Compound & Space group & System & Method & Theoretical minimum direct band gap [eV] \\
\hline
ScGaAl$_2$N$_4$ & P$\bar{4}$2m & +0.5% biaxial strain in the (001) plane & HSE06 & 4.649 \\